Computed values

We ran BEEF-vdW on a neutral Rb vacancy in RbHg2F5 (Immm) (32-atom cell) and found that its net spin moment of the cell is 1.011 μB and its largest spin moment on one atom is 0.108 μB.